Calculated properties

RPBE on rescaled r2SCAN geometries predicts that a free-standing 0.41 nm thick (11-20) film of Cu2Al3 (P-3m1) (2 atomic layers) (remark: not checked against measurements) has an excess energy with respect to bulk at 0 K of 0.395 eV atom⁻¹ and an energy relative to bulk, normalised to the nominal surface area (T = 0 K) of 0.86 J m-2.

RPBE on rescaled r2SCAN geometries gives a free-standing 0.98 nm diameter [2-1-10] nanowire of Pt2Al3 (P-3m1) (20 atoms per repeat, as Al12Pt8) (remark: not checked against measurements; partly reconstructed from the ideal cut) an excess energy with respect to bulk at 0 K of 0.653 eV atom⁻¹ and an energy relative to bulk, normalised to the nominal surface area (T = 0 K) of 1.57 J m-2.

DFT (r2SCAN) gives a free-standing (010) slab, 2.93 nm thick, of TiSi2 (Cmcm) (atomic layers: 21, termination: Si on Ti (both surfaces), as-cut outer layer spacing: 1.99 Å) (remark: not checked against measurements) a per-atom excess energy E_exc vs. bulk (0 K, extra atoms vs. diamond Si) of 0.116 eV atom⁻¹ and a nominal-area surface energy γ (0 K, excess atoms at the chemical potential of bulk Si in the diamond structure) of 1.92 J m-2.

RPBE on rescaled r2SCAN geometries predicts that a free-standing 0.58 nm diameter [110] nanowire of Nb3Al (Pm-3n) (11 atoms per repeat, as Al3Nb8) (remark: not checked against measurements; partly reconstructed from the ideal cut) has an E − E_bulk per atom (0 K, μ of excess atoms set to that of metallic Al) of 1.508 eV atom⁻¹ and an excess energy normalised by nominal surface area (T = 0 K, extra atoms referred to aluminum metal) of 1.96 J m-2.

DFT (r2SCAN) predicts that a free-standing (100) slab, 0.23 nm thick, of HfN (Fm-3m) (1-atom-thick layer) (remark: not checked against measurements; magnetic here, unlike the bulk, perhaps spuriously) has an excess energy with respect to bulk at 0 K of 1.205 eV atom⁻¹ and an energy relative to bulk, normalised to the nominal surface area (T = 0 K) of 1.90 J m-2.

RPBE on rescaled r2SCAN geometries gives a free-standing 0.71 nm thick (10-10) film of Ta2N (P-3m1) (8 atomic layers, both faces Ta-terminated and cut 0.89 Å above the next Ta layer) (remark: not checked against measurements) an E − E_bulk per atom (0 K, μ of excess atoms set to that of metallic Ta) of 0.588 eV atom⁻¹ and an excess energy normalised by nominal surface area (T = 0 K, extra atoms referred to tantalum metal) of 2.46 J m-2.

PBEsol on rescaled r2SCAN geometries gives a free-standing (110) slab, 0.24 nm thick, of ScAl (Pm-3m) (1-atom-thick layer) (remark: not checked against measurements; the relaxation wasn't fully converged) an excess energy with respect to bulk at 0 K of 1.467 eV atom⁻¹ and an energy relative to bulk, normalised to the nominal surface area (T = 0 K) of 1.48 J m-2.

RPBE on rescaled r2SCAN geometries gives a free-standing (100) slab, 0.92 nm thick, of Mo3Si (Pm-3n) (7 atomic layers thick, with two Mo/Si-terminated surfaces) (remark: not checked against measurements) a per-atom excess energy E_exc vs. bulk (0 K, extra atoms vs. diamond Si) of 0.425 eV atom⁻¹ and a nominal-area surface energy γ (0 K, excess atoms at the chemical potential of bulk Si in the diamond structure) of 2.10 J m-2.